At the DFT-LDA level, a freestanding sheet of CdI2-type magnesium iodide (layer number N = 1) shows a computed energy gap of 3.51 eV.
At the r2SCAN meta-GGA level, the (100) surface of In5P4As [I-4m2] (4.2 Å film) shows a computed energy gap of 2.01 eV.